Calculated properties

With DFT-LDA, we obtain for polar orthorhombic (Pca21) ZrO2 with N on 1.56% of the anion sites and Cl on 1.56% of the anion sites (stress-free, Zr32O62NCl cell, single domain, axis 1 the long one and 3 along the polarization as counted from fluorite) (remark: not checked against measurements) an elastic constant C44 of 83 GPa, an elastic constant C55 of 91 GPa and an elastic constant C66 of 126 GPa.